## alpha-AlF3 (01-12), 5-fold coordinated site, ligand transfer F* + Sn(acac)2 → acac* + SnF(acac), which hands acac to a top Al atom (originally bonded to 5 F), simulation cell with a 1.92 nm² cross-section parallel to the surface
ωB97M-V//r2SCAN+rVV10 results
remark: not checked against measurements
energy of the most stable bound state found, relative to the separated reactants: -4.29 eV
energy change from the most tightly bound state found to the separated products: 2.79 eV

## NiF2(110), ligand transfer F* + AlCl(CH3)2 → Cl* + AlF(CH3)2, which hands Cl to a top Ni atom (originally bonded to 5 F), 1.20 nm² cell
HSE06-D3(BJ)//r2SCAN+rVV10 results
remark: not checked against measurements
energy of the most stable bound state found, relative to the separated reactants: -2.70 eV

## surface-fluorinated monoclinic HfO2(-111) (F coverage: 18.3 atoms/nm²), ligand transfer F* + AlCl(CH3)2 → Cl* + AlF(CH3)2, which hands Cl to a top Hf atom (originally bonded to 5 F and 3 O), simulation cell with a 1.31 nm² cross-section parallel to the surface
rev-vdW-DF2//r2SCAN+rVV10 results
remark: not checked against measurements; the starting site has a lower form; the surface is metastable, as it has a lower form
energy of the most stable bound state found, relative to the separated reactants: -1.37 eV

## fluorinated β-Ga2O3(010) with 11.6×10¹⁴ F/cm², ligand transfer F* + AlCl2(CH3) → Cl* + AlFCl(CH3), which hands Cl to a top Ga atom (originally bonded to 3 F and 2 O), simulation cell with a 1.37 nm² cross-section parallel to the surface
r2SCAN+rVV10 results
remark: not checked against measurements; the surface is metastable, as it has a lower form
energy of the most stable bound state found, relative to the separated reactants: -3.31 eV
energy change from the most tightly bound state found to the separated products: 2.68 eV